Simulation summary

formula; space group; method; remark; energy of formation [eV per atom]; expt.
HfZr2MoN4; P2/m, no. 10; r2SCAN meta-GGA; -; -1.53; -
Ti2NbCuAl4; Pmmm, no. 47; HSE06 hybrid DFT; doubtful: it includes the strain energy of another functional's geometry; -0.43; -
V3CrB8; P6/mmm; HSE06 hybrid DFT; -; -0.67; -
Mg2B; P-3m1, no. 164; OFR2; -; -0.07; -
CaPdGa6; P4/mmm, no. 123; HSE06 hybrid DFT; -; -0.47; -
cinnabar (HgS); -; vdW-DF-C09; -; -0.43; formation enthalpy = -58.2 kJ/mol, or -0.302 eV/atom (298 K, red form)
ordered PbSe0.25S0.5Te0.25; Cmmm, no. 65; optB88-vdW; doubtful: it includes the strain energy of another functional's geometry; -0.57; -
FrScTe2; P6_3/mmc, no. 194; DFT (PBEsol); -; -1.20; -
NaSeO4; P-1, no. 2; DFT-LDA; -; -1.00; -
BaTa2O6; C2/m, no. 12; rVV10; doubtful: it includes the strain energy of another functional's geometry; -3.16; -
In4AlPBi4; I-4m2; r2SCAN meta-GGA; -; -0.08; -
Ta2NbVS8; Pmm2, no. 25; r2SCAN+D3(BJ); -; -1.24; -
ordered Ta0.5Nb1.5Ni; Amm2, no. 38; MACE-MPA-0 (machine-learned potential); -; -0.10; -
Na3Sr3AsSb2; P-62m, no. 189; r2SCAN+SOC; -; -1.04; -
ScSe; P-6m2; vdW-DF-cx; -; -1.61; -
BaCaAg4S4; C2/m; HSE06 hybrid DFT; -; -1.00; -
Cu5Ag; P-6m2, no. 187; HSE06 hybrid DFT; -; 0.07; -
Ca2La2Zn; Cmcm, no. 63; r2SCAN+SOC; -; -0.07; -
TiAlCo4; F-43m, no. 216; RPA@PBEsol; doubtful: it includes the strain energy of another functional's geometry; -0.24; -
In2Pd3Zn; P4/mmm; MS-B86bl; -; -0.53; -
BaCaHgSb2; Cmc21; r2SCAN+SOC; -; -1.02; -
Nb2Mo2CN3; P2/m, no. 10; r2SCAN meta-GGA; -; -0.77; -
SnGeSi4; Imm2, no. 44; r2SCAN meta-GGA; -; 0.10; -
hexagonal CoS; -; TPSS; -; -0.26; formation enthalpy = -20.2 kcal/mol (298 K)